Task: estimate the r2SCAN result for GaGeF5 (space group No. 71).
Answer: electrons per atom (filled shells, Ga 4s) 0.4, band centre from the valence band top (filled shells, Ga 4s) -7.40 eV, electrons per atom (filled shells, Ga 4p) 0.6, band centre from the valence band top (filled shells, Ga 4p) -5.14 eV, electrons per atom (filled shells, Ge 4s) 1.9 and band centre from the valence band top (filled shells, Ge 4s) -4.22 eV

Task: estimate the r2SCAN result for Pd15HfMg4 (space group No. 123).
Answer: nearest neighbours (Mg–Pd) 2.77 Å, nearest neighbours (Pd–Pd) 2.77 Å and nearest neighbours (Hf–Pd) 2.79 Å